| Formula | Symmetry | System | Functional | Remark | Result |
|---|---|---|---|---|---|
| amorphous InGaZnO4 (cooled at 270 K/ps) | - | metal with a share of the trapped electrons at an O vacancy holding one H (charge -1; with two electrons trapped on metals) | HSE06 on r2SCAN geometries | such values missed their lab check; a learned potential made the glass; most sites may ionize in a larger cell; some sites include a lasting rearrangement of the glass; most sites are probably less stable than at charge +1 | size of the quadrupole coupling C_Q of ⁷¹Ga (mean over 4 sites where that is Ga) 20.4 MHz; size of the quadrupole coupling C_Q of ⁷¹Ga (lowest of 4 sites where that is Ga) 18.4 MHz; size of the quadrupole coupling C_Q of ⁷¹Ga (highest of 4 sites where that is Ga) 25.0 MHz; scatter (1σ) of the size of the quadrupole coupling C_Q of ⁷¹Ga (over 4 sites where that is Ga) 3.1 MHz |
| the gas-phase dissociative electron attachment e⁻ + Co(NH2)2 → Co(NH2)⁻ + NH2 | - | - | PBE0-D3(BJ)//ωB97X-D3(BJ) | not checked against measurements | thermochemical threshold energy at 0 K 2.60 eV |
| PtSi | Pnma, orthorhombic | Ge on the Si site | GGA-PBEsol | the crystal distorts easily, so it may depend on the cell | relaxation volume (192-site supercell) 2.6 Å³; distance from the defect atom to the nearest Pt atom 2.49 Å; Bader charge of the Ge defect atom 0.60 e |
| reaction cyclo[C(CH2CH3)CH2CH2CH2CH2]* → cyclo[C(CH2CH3)CH2CH2CH2CH]* + H* on Ni/Si-terminated NiSi(010) (axes b < a < c) | - | - | rev-vdW-DF2 | - | C-H distance in the transition state (breaking bond) 1.67 Å; magnitude of the transition state's imaginary frequency (rigid slab) 893 cm-1; net Bader charge on the adsorbate in the transition state -0.75 e; zero-point correction to the forward barrier -0.14 eV |
| Si dangling bond (backed by two Si and one O) near the interface of SiO2 on Si(001) (model 3) | - | 0.7 Å into the Si from interface 2, total charge 0, reaction: Si-H → H in one of that atom's back bonds | HSE | one path at one site in one model; this method missed its lab check | forward barrier 1.96 eV; reverse barrier 0.06 eV; reaction energy (final less initial state) 1.89 eV |
| gaseous Nb(CH3)3Cl2 | - | 10 Pa in 100 Pa of N2 | unimolecular rate theory on CCSD(T)//PBE0-D3(BJ) | the same calculation in ωB97M-V missed its lab check on main-group rates; faster routes may be missing | log10 of an upper bound on the total one-step unimolecular decomposition rate in s⁻¹ (100 °C) -6.3; log10 of an upper bound on the total one-step unimolecular decomposition rate in s⁻¹ (200 °C) -1.9; log10 of an upper bound on the total one-step unimolecular decomposition rate in s⁻¹ (300 °C) 1.4; log10 of an upper bound on the total one-step unimolecular decomposition rate in s⁻¹ (400 °C) 3.7; temperature at which an upper bound on the total one-step unimolecular decomposition rate reaches 0.01 s⁻¹ 200 °C |
| 3C-SiC | - | Ir on the C site, 1×10²⁰ cm⁻³ of defects in the +1 charge state, neglecting phonon-carrier scattering | PBEsol (partly with r2SCAN force constants) + T-matrix and Boltzmann transport | the same calculation in r2SCAN missed its lab check on dopants that give free carriers; the defect's scattering is probably a little low; from a small supercell, whose images affect the defect strongly | lattice thermal conductivity at 300 K (free paths limited by boundaries to 20 nm) 28.9 W/(m K); lattice thermal conductivity at 300 K (free paths limited by boundaries to 100 nm) 63.5 W/(m K); lattice thermal conductivity at 300 K (free paths limited by boundaries to 1000 nm) 103 W/(m K) |
| substrate-free HfO2 film with a thickness of 8 cation layers, cut parallel to the (101) plane of the polar Pca21 crystal | - | 36 Å² surface cell with 3 O chemisorbed on each side in a peroxide configuration, polar along [001] | r2SCAN+rVV10 | the same calculation in HSE06 missed its lab check; it may have no barrier to the lower form; only metastable; the k-mesh can miss a band edge | ionisation energy (from the bulk band edge, polarization's positive face) 6.55 eV; ionisation energy (from the bulk band edge, polarization's negative face) 9.42 eV |